First-principles data

## Bi2 K1 Mg2 Na1 (P4mm), neutral vacant K site, 24-site supercell
DFT (r2SCAN) results
mean outward relaxation of the nearest neighbours around the defect: -0.040 Å
greatest distance moved by any host atom: 0.192 Å

## C1 Hf1 S1 Zr1 (P-6m2), neutral vacant S site (next to 6 Zr), 32-site supercell
DFT (r2SCAN) results
mean outward relaxation of the nearest neighbours around the defect: 0.007 Å
greatest distance moved by any host atom: 0.026 Å